Calculated properties

r²SCAN+rVV10 run on BaCd₂AuZn (I4mm) finished: density of states within about 0.2 eV of the Fermi level = 0.588 states/eV per atom
GGA-PBEsol run on Li5Cu (P4/mmm), on the lattice of Ag5Cu finished: lowest optical phonon at the zone centre (negative if imaginary) = 85.84 cm⁻¹
GGA-PBEsol run on CaZnGe (P63/mmc), on the lattice of CaZnSi finished: density of states within about 0.2 eV of the Fermi level = 0.245 states/eV per atom, Drude plasma energy (mean over directions) = 1.811 eV, Drude plasma energy (in the basal plane) = 1.946 eV, Drude plasma energy (along c) = 1.505 eV, resistivity times mean free path, ρλ (mean over directions) = 68.34 10⁻¹⁶ Ω m², resistivity times mean free path, ρλ (in the basal plane) = 73.48 10⁻¹⁶ Ω m²
r²SCAN run on Mg₂AgAlSe₄ (I-42m), +2.4% biaxial strain in the (001) plane, other dimensions held finished: mean distance to the nearest neighbour = 2.508 Å, shortest distance from Al to its first shell of neighbours = 2.420 Å, longest distance from Al to its first shell of neighbours = 2.420 Å